DFT results

MnPtSe4, atomically thin sheet; r2SCAN; maximum atom-resolved spin moment 3.276 Bohr magnetons
ZnS in Cm, monoclinic; HSE06@PBE; calculated widest DOS gap near the Fermi level E_F 3.438 eV; calculated occupied-unoccupied gap 3.438 eV [measured: ZnS (phase not stated): band gap 3.68 eV (300 K, direct)]